Computed values

## C40 CrSi₂ [P6₂22], -1% (0001) biaxial strain
PET-MAD-S 1.6 (machine-learned potential) results
lowest optical phonon at the zone centre (negative if imaginary): 210.3 cm⁻¹

## GaAl₃N₂P₂ [P3m1]
HISS results
lowest optical phonon at the zone centre (negative if imaginary): 87.76 cm⁻¹